Computed values

Compound & Space group & Case & Method & Remark & Result & lab value \\
\hline
Ag2BaO4Si & I222, orthorhombic & - & DFT-r2SCAN & - & volume 14.7 Å³ per atom & - \\
CaCdNi2O12Sm4 & P-1, triclinic & - & DFT-r2SCAN & - & density 7.26 g/cm³; energy above competing phases 31 meV/atom & - \\
Ag2Cu2O6Te & C2/m, monoclinic & - & DFT-r2SCAN & - & volume 13.7 Å³ per atom & - \\
In7O24SbY8 & P-1, triclinic & - & r2SCANh & - & magnetic moment 0.00 μB per atom & - \\
Ac5As4In & Cmcm, orthorhombic & (010)-oriented surface & RPBE & - & adsorption energy of H by RPBE -0.31 eV & - \\
C5TaTi4 & I4/m, tetragonal & (001)-oriented surface & DFT-r2SCAN & on (001), N next to Ta, H to C and Ta & barrier to splitting gaseous NH3 in r2SCAN 0.22 eV; barrier to splitting adsorbed NH3 in r2SCAN 1.11 eV; transition-state energy for splitting NH3 in r2SCAN 0.22 eV & - \\
C3In2N6 & R-3c, rhombohedral & (11-20)-oriented surface & DFT-r2SCAN & - & surface energy 0.59 J/m² & - \\
ZnSnP2 & Cm & - & DFT-HSE06 & - & calculated band gap 1.20 eV & ZnSnP2 (I-42d): band gap 1.62 eV \\
BaO5Ti2 & C2, monoclinic & - & DFT-r2SCAN & - & shear modulus 70 GPa; Young's modulus 180 GPa & - \\
TaMo4Ga & Cmmm & (100) surface & DFT-r2SCAN & - & surface energy 2.49 J/m² & - \\
BiRuO3(SeO4) & P-3 & - & r2SCAN+rVV10 & - & shear modulus 24 GPa; Young's modulus 63 GPa & - \\
PbMg8Si7F48 & R-3 & - & DFT-r2SCAN & - & formation energy -3.50 eV per atom & - \\
Gd3Sb5O12 & I-43m & - & DFT-r2SCAN & - & formation energy -2.37 eV per atom & - \\
half-Heusler NiSnTi & - & - & DFT-HSE06 & - & calculated band gap 0.60 eV & - \\
CaGa4La3 & Pmmn, orthorhombic & - & r2SCAN+rVV10 & - & magnetic moment 0.00 μB per atom & - \\
C9Sn2Ti10 & P-3m1, trigonal & face: (0 1 8) & DFT-r2SCAN & - & share of the equilibrium shape on {018} 30 % & - \\
NNbOSr & P6_3mc, hexagonal & (0001)-oriented surface & DFT-r2SCAN & may be polar & surface energy 0.97 J/m² & - \\
Mn2Si8VW & Pmmm, orthorhombic & - & DFT-r2SCAN & - & density 6.44 g/cm³; energy above competing phases 68 meV/atom; cohesive energy 4.95 eV/atom; states at Fermi level 0.13 per eV per atom & - \\
RbCuHfS3 & Cmcm & - & DFT-r2SCAN & - & formation energy -1.48 eV per atom & - \\
Li2NbNi5Sb2 & I4/mmm & - & DFT-r2SCAN & - & bulk modulus 67 GPa & - \\
Fe4GaSb & P3m1, trigonal & - & DFT-r2SCAN & - & density 8.46 g/cm³; cohesive energy 3.87 eV/atom; states at Fermi level 0.797 per eV per atom & - \\
Cu6BC5N2 & P3m1 & - & r2SCAN+rVV10 & - & shear modulus 95 GPa; Young's modulus 234 GPa & - \\
N2NiO6 & P2_1/c, monoclinic & (011)-oriented surface & r2SCAN+U+rVV10 & - & surface energy 0.38 J/m² & - \\
CaGa2Se4 & C2/m, monoclinic & (100)-oriented surface & r2SCAN+rVV10 & - & ionization energy 6.36 eV & - \\